1. MgO (Fm-3m), interstitial Ti, with the pure elements as reservoirs: r2SCAN with HSE06 band edges (remark: a lower state may be missing; an unsure finite-size correction; not checked against measurements) formation energy with the Fermi level at midgap 6.98 eV, equilibrium charge state for a mid-gap Fermi level 3 e